{"formula": "hexagonal AlTaHfC", "sg": "P-6m2", "xc": "TPSS", "remark": "doubtful: it includes the strain energy of another functional's geometry", "energy difference ΔE with respect to the P-3m1 arrangement having 0% dissimilar-atom pairs [meV/atom]": -25.76}